Simulation summary

beta-silicon carbide, Cu_Si, 3C polytype, charge -2, spin 1/2, about C1 symmetry, nucleus: Cu with 4 C at 2.01 to 2.04 Å, part of the defect and with the most spin
functional: r2SCAN on HSE06 geometries
net spin on the atom (in its Voronoi cell): 0.379 electrons

alpha-cristobalite SiO2 (101) surface carrying 4.9 × 10¹⁴ single silanols/cm², band of the Si-O stretch of OH bonded to Si (mixed with the bend of OH bonded to Si; motion of the slab's own bonds; the higher in wavenumber of 2 such; one mode per cell) at the reacting site before the step O-MoOCl3* + H2S → O-MoOCl2(SH)* + HCl (earlier: MoOCl4 binds at O-H and loses Cl as HCl), cell covering 1.6 square nanometres
functional: DFT-PBEsol
mean length of the stretching bonds: 1.643 Å

RuSi (ruthenium monosilicide) in Pm-3m, titanium diffusion by exchange with a vacancy, replacing ruthenium, with a ruthenium-site vacancy as its partner
functional: optB86b-vdW on r2SCAN geometries
remark: not checked against measurements; an upper bound; sensitive to the numerical settings; activation energies built on it missed their lab check
migration barrier (in all three dimensions): 3.45 eV
top of the highest hop in which the guest moves (above the lowest guest-vacancy pair): 1.80 eV

H3PO4-mediated Si–N bond cleavage in the Si(NH2)2(OH)-NHSiH3 cluster model of SiN_x in water, with 3 extra explicit water molecules and 1 M etchant, via an associative route
functional: ωB97M-V/SMD//B3LYP-D4
remark: this method missed its lab check
electronic energy of the third intermediate relative to the separated reactants (adduct): -123.6 kJ/mol
electronic energy of the fourth transition state relative to the separated reactants (3 H transfers): -88.3 kJ/mol
electronic energy of the fourth intermediate relative to the separated reactants (adduct): -149.5 kJ/mol
electronic energy of the fifth transition state relative to the separated reactants (Si-N breaks): -103.9 kJ/mol

the gas-phase ligand exchange TaH2I3 + AlH3 → TaH3I2 + AlH2I
functional: transition-state theory with Eckart tunneling on r2SCAN-D4//ωB97X-D3(BJ)
remark: not checked against measurements; in ωB97M-V at 300 °C it's limited by collisions, so only an upper bound; overstated, as the saddle lies below the reactants; the pair may be trapped as a complex
log10 of the rate constant in cm³ molecule⁻¹ s⁻¹ (100 °C, high-pressure limit): -9.5
log10 of the rate constant in cm³ molecule⁻¹ s⁻¹ (200 °C, high-pressure limit): -9.4
log10 of the rate constant in cm³ molecule⁻¹ s⁻¹ (300 °C, high-pressure limit): -9.3
log10 of the rate constant in cm³ molecule⁻¹ s⁻¹ (400 °C, high-pressure limit): -9.3

Mo (molybdenum) in Im-3m, Bi solute atom at the (110) surface, (5 4 -1) vicinal slab, no reconstruction, steps ∥ [1-11], terraces 11.5 Å across, 1 step-bound Bi adatom/8.1 Å of step
functional: DFT-PBEsol
height above the unrelaxed step edge: 0.14 Å
offset from the unrelaxed step edge towards the lower terrace: 2.61 Å
shortest Bi-Mo distance: 2.88 Å

monoclinic hafnium oxide, Nb_Hf–N_i pair, charge -1, spin 1/2, about C1 symmetry, nucleus: Hf with 7 O at 2.03 to 2.27 Å, 3.95 Å from the atom with the most spin
functional: PBEsol on HSE06 geometries
remark: hardly checked against measurements for such a metal; this charge is never the stable one; the isotropic part lacks core polarization
isotropic ¹⁷⁷Hf hyperfine coupling a: 7.20 MHz
axial ¹⁷⁷Hf hyperfine coupling b (A∥ = a + 2b): 0.28 MHz

hydroxylated α-Al2O3(0001), with 15.3 bridging OH per nm², band of the O-H stretch of weakly hydrogen-bonded OH bonded to two Al (the lower in wavenumber of 2 such; one mode per cell) at the reacting site before the step O-SiMe3* + ZnEt2 → O-ZnEt* + SiMe3Et (earlier: SiMe3(NMe2) binds at O-H and loses NMe2 as HNMe2), 1.4 nm² cell
functional: r2SCAN+rVV10
remark: not checked against measurements
infrared intensity (per cell, field normal to the surface): 14 km/mol

Si3N4 on polar Al0.25Ga0.75N surfaces, Si atom (bonded to 4 N at 1.65 to 1.86 Å; 3.3 Å from the defect's centre; 5.1 Å into the amorphous Si3N4 from the interface at the metal face (0001) of Al0.25Ga0.75N) at interstitial H (charge +1; 4.7 Å into the amorphous Si3N4 from the interface at the N face (000-1) of Al0.25Ga0.75N) in a stack
functional: r2SCAN ΔSCF on HSE06 geometries
remark: atoms' shifts narrowly missed their lab check; one small model of the interface; the frozen core made Si's shifts 12% too large in test molecules
core-level Si 2p binding-energy shift (relative to the mean line inside the amorphous Si3N4 without the defect): 0.65 eV

gaseous GaCl2(dmae), name: dichloro(2-dimethylaminoethoxo)gallium
functional: binary-encounter-Bethe (BEB) theory on G0W0 levels//ωB97X-D3(BJ)
remark: not checked against measurements
total electron-impact ionization cross section at 12 eV: 0.590 Å²
total electron-impact ionization cross section at 15 eV: 3.03 Å²
total electron-impact ionization cross section at 20 eV: 8.19 Å²
total electron-impact ionization cross section at 30 eV: 15.8 Å²
total electron-impact ionization cross section at 50 eV: 22.4 Å²
total electron-impact ionization cross section at 70 eV: 23.9 Å²

β-Si3N4(0001) passivated by 6.0 NH2 and 6.0 NH per nm², etch step (*N)2(*NH)SiF + HF(g) + HF(g) → (*N)2SiF2···*NH2 + HF(g) (HF adding across the Si-N back bond (to *NH), with a second HF as the proton's relay), simulation cell with a 1.50 nm² cross-section parallel to the surface
functional: RPBE//r2SCAN+rVV10
remark: r2SCAN+rVV10 missed its lab check on barriers; a higher saddle may lie on the way
activation barrier (from the adsorbed state): 1.28 eV
transition-state energy (relative to the separated reactants): 0.24 eV
reverse barrier (from an intermediate): 0.30 eV
overall barrier (largest rise from any state to a later one, desorption included): 1.69 eV

a 2-atom Zn cluster on Si(111), with one CH3 on each top Si atom, unreacted with the surface
functional: DFT-PBEsol
remark: the same calculation in r2SCAN+rVV10 missed its lab check
energy of the heaped or upright form less the flat-lying form: 0.04 eV

the reactant complex of the gas-phase ligand exchange MoO2Br2 + In(CH3)3 → MoO2(CH3)Br + In(CH3)2Br, singlet
functional: ωB97X-D3(BJ)
entropy at 298 K and 1 bar relative to the separated reactants: -157.1 J/(mol K)
total Hirshfeld charge on the first reactant's atoms: 0.13 e

MoP (molybdenum phosphide) in P-6m2, interstitial manganese diffusion
functional: optB86b-vdW on r2SCAN geometries
magnetic moment of Mn (in the lowest state): 0.73 μB

pristine Ru(0001), band of the C-H stretch of CH bonded to two C and Ru (the lower in wavenumber of 2 such; 4 modes per cell) at the reacting site after the step RuCp2 → Ru(C5H5)* + C5H5*, cell covering 1.0 square nanometres
functional: r2SCAN+rVV10
remark: the product may have lower forms
mean length of the stretching bonds: 1.085 Å
Cartesian force constant between the bond's two atoms (along the bond): 32.4 eV/Å²

reactant complex of the gas-phase abstraction Pt(CH3)2(cod) + O → Pt(CH2)(CH3)(cod) + OH, triplet; cod: 1,5-cyclooctadiene
functional: ωB97M-V//ωB97X-D3(BJ)
remark: not checked against measurements
enthalpy at 298 K relative to the separated reactants: -73.8 kJ/mol

non-crystalline In-Ga oxide of metal composition In:Ga = 3:1, In atom (bonded to 5 O at 2.04 to 2.21 Å), pristine, quenched model 8
functional: LAK on r2SCAN geometries
remark: such values missed their lab check, which had only other elements; a learned potential made the glass; the sign means little, as η is near 1
quadrupole coupling C_Q of ¹¹⁵In: -185 MHz

Nb2O5 glass, one H2O molecule, in the limiting constriction of one cell, whose centre lies 1.68 Å from the nearest atom of the undistorted network, shortest contact 1.69 Å for H···O
functional: r2SCAN on r2SCAN+rVV10 geometries
remark: not checked against measurements; a learned potential made the glass; bonds of the glass change; for the intact gas, which may also react with the glass; what the saddle joins is unconfirmed; the barrier is only a lower bound for its path; one of the path's saddles is unconfirmed, so the barrier may be too low; a lower path may be missing; counted from a lower form of the glass
barrier to diffusion (highest point of the easiest path through the glass, relative to the lowest site): 1.77 eV

non-crystalline In-Zn oxide of metal composition In:Zn = 1:3, O atom (bonded to 1 In and 3 Zn; 3.86 Å from the defect) at an O vacancy holding one H (charge +1; as H on metal; the missing O was bonded to 3 In and 1 Zn; nearest metals In at 2.0 Å, In at 2.3 Å, Zn at 2.6 Å, In at 2.7 Å and In at 3.6 Å)
functional: DFT (r2SCAN)
remark: not checked against measurements; a learned potential made the glass; without the cell's charged background, about 0.2 eV higher per unit of positive charge; with the core hole its sign may differ
initial-state O 1s binding-energy shift (relative to its element's mean in the defect-free film): -0.06 eV
initial-state O 1s binding-energy shift (relative to the same atom without the defect): 0.05 eV

a single Al adatom on Ti(0001) under 1.5% of biaxial tension
functional: r2SCAN+rVV10
remark: this method missed its lab check on metal adatoms
adsorption energy from the free atom (negative if bound): -3.600 eV

the reaction Rh(acac)(cod)* → Rh(CH3C(O)CHC(CH2)O)(cod)* + H* on Rh(211) precovered with 11.2 H per nm², 1.78 nm² cell, acac: acetylacetonate, cod: 1,5-cyclooctadiene
functional: harmonic transition-state theory on RPBE//rev-vdW-DF2
remark: any barrier to entering the layer is left out; may be too fast, as any rise to the separated fragments isn't counted
log10 of the reaction probability per collision from the gas (300 °C, if the layer doesn't block it): -20.6

germanium diffusion along the coincidence-site-lattice interface between iridium (111) and titanium-terminated TiN(111), coincidence-site match of 16:13 surface cells, θ = 13.9°, TiN strain 0.8%, 0.8%
functional: DFT-PBEsol
remark: the same calculation in r2SCAN missed its lab check; an idealized interface; metastable, as the host can rebuild around the defect
activation energy including any defect formation (along [-101]): 3.73 eV
activation energy including any defect formation (along [1-21]): 3.73 eV
activation energy in the easiest direction minus the bulk's: -0.14 eV
activation energy in the easiest direction minus the bulk's, plus the segregation energy: -0.38 eV

amorphous InGaZnO4 quenched at 3 K/ps, Zn atom (bonded to 4 O; 2.60 Å from the defect) at interstitial H (charge -1; as a hydroxyl; nearest metals Zn at 2.5 Å, In at 2.5 Å, Zn at 2.5 Å, In at 2.6 Å and Zn at 2.6 Å)
functional: DFT (r2SCAN)
remark: such values missed their lab check; a learned potential made the glass; it may ionize in a larger cell; metals trap two of the electrons, and in HSE06 such forms are almost never as stable as charge +1; includes a lasting rearrangement of the glass
quadrupole coupling C_Q of ⁶⁷Zn: -16.5 MHz
field-gradient asymmetry η: 0.29

bilayer of GaSe-type Ga2SeTe (Te-Ga-Ga-Se from the bottom) on ZrSe2 in AbC AccA stacking, stacking sequence read from the bottom up, capital letters denote anions, lattice-matched by strain
functional: r2SCAN+rVV10
remark: not checked against measurements; rough, as the gap is nearly or fully closed
interlayer spacing between the facing atomic planes: 3.309 Å
electrostatic potential step (vacuum above minus below): -212.1 mV
interlayer shear mode of rigid layers: 14.5 cm-1
interlayer breathing mode of rigid layers: 27.6 cm-1
electron transfer from the lower layer to the upper: -3.44 ×10¹² cm⁻²

aqueous Si-Si bond oxidation reaction Si(SiH3)(OH)2-SiH3 + H2O2 (cluster model of silicon), stepwise oxidation mechanism, 2 additional explicit waters, etchant concentration 1 mol/L
functional: PBE0-D3(BJ)/SMD//B3LYP-D4
remark: this method missed its lab check; in ωB97M-V/SMD it lies below a neighboring minimum, so is no barrier from that side
Gibbs energy of the first transition state relative to the separated reactants (Si-O forms and 2 H transfers, 25 °C): 73.1 kJ/mol
Gibbs energy of the second transition state relative to the separated reactants (H transfer, 25 °C): 71.4 kJ/mol

interstitial H in amorphous In-Sn oxide (In:Sn = 5:1), 155-atom sample no. 6
functional: hybrid DFT (HSE06)
remark: a learned potential made the glass; not checked against measurements; the RPA puts such levels lower in energy
transition level below conduction band (+1/-1, between each charge's most stable site, counting only the hydride at -1): -1.56 eV
transition level below conduction band (+1/-1, between each charge's most stable site): -1.35 eV

bare monoclinic ZrO2(-111), Ti atom (in C9H21O3Ti; bonded to 3 O, and to 2 O of the surface) of reacted Ti(OiPr)4 (split into C9H21O3Ti (on O and Zr) and C3H7O (on Zr)), coverage 0.56 per nm²
functional: PBEsol ΔSCF on r2SCAN+rVV10 geometries
remark: not checked against measurements; other products may be lower; less sure, as electrons probably drifted into a level that the hole pulls down; less sure for a transition metal in a compound
core-level Ti 2p3/2 binding-energy shift (relative to Ti bonded to 4 O in gaseous Ti(OiPr)4): 0.31 eV

cubic yttrium oxide in Ia-3, N_O, defect charge +4, C1 point symmetry
functional: HSE06 at r2SCAN's lattice
mean distance from N to 2 O neighbours (for the defect's N): 1.350 Å

the gas-phase dissociative electron attachment e⁻ + Ti(NMe2)(OH)3 → Ti(NMe2)(OH)2⁻ + OH
functional: CCSD(T)//ωB97X-D3(BJ)
remark: not checked against measurements; a ground state's spin is unsure
thermochemical threshold energy at 0 K: 4.50 eV

(100)-(2×1) Si0.5Ge0.5 with one Cl on each dimer atom, etch step H(g) → H (on its neighbour Si), with the surface's Si-Si parted (the first reaction of H• near the Si-Si back bond of (*GeCl)(*Si)2SiCl), near the site: one Si atom starts bonded to Si at 2.36, Si at 2.36, Si at 2.39, Ge at 2.41 Å, 1.22 nm² cell
functional: HSE06-D3(BJ)//r2SCAN+rVV10
remark: not checked against measurements; one random arrangement of the alloy
adsorption energy before reaction (negative if bound): -0.02 eV
reaction energy (from the separated reactants to the product): -0.95 eV

clean (010) surface of β-Ga2O3, surface Ga atom (bonded to 3 O, and to N of the adsorbate; 0.2 Å below the adsorbate-free surface's top heavy atom; one of 3 alike) beside intact adsorbed HfCp(NMe2)3, θ = 0.73 nm⁻²
functional: PBEsol ΔSCF on r2SCAN+rVV10 geometries
remark: its lab check passed, but had no case like this; the surface is metastable, as it has a lower form; partly dissociated, with a bond stretched by over 18%; a bond of the surface opens
core-level Ga 2p3/2 binding-energy shift (relative to the substrate's own line): -0.12 eV

AlSb (F-43m) with Mg on 3.12% of the Al sites (5.4×10²⁰ cm⁻³), periodic array of neutral dopants, at the undoped r2SCAN+rVV10 lattice, no spin-orbit coupling
functional: DFT (r2SCAN)
remark: not checked against measurements
energy of the conduction valley at L relative to the band edge (undoped host): 0.229 eV
change on doping in the energy of the conduction valley at L relative to the band edge: 0.001 eV
energy of the conduction valley at Γ relative to the band edge (undoped host): 0.626 eV
change on doping in the energy of the conduction valley at Γ relative to the band edge: 0.031 eV